YSb₂O₄Cl (space group P4/mmm) | PBEsol | enthalpy of formation: -2.2 eV per atom
Li4HgP2 (space group R-3m) | PBEsol | enthalpy of formation: -0.5 eV per atom
Pt₃Se₂ (space group R32) | PBEsol | enthalpy of formation: -0.1 eV per atom
CaFeC (space group P4/nmm) | r2SCAN | enthalpy of formation: 0.0 eV per atom